Simulation summary

Fe3NiO6 (Cmmm), -4.5% [001] uniaxial strain, lateral dimensions fixed; DFT (r2SCAN); net magnetization: 0.51 μB per atom
Ga4Mn5Zn (P4/mmm), (001) in-plane biaxial strain of +2.4%, no out-of-plane cell relaxation; DFT (r2SCAN); net magnetization: 1.46 μB per atom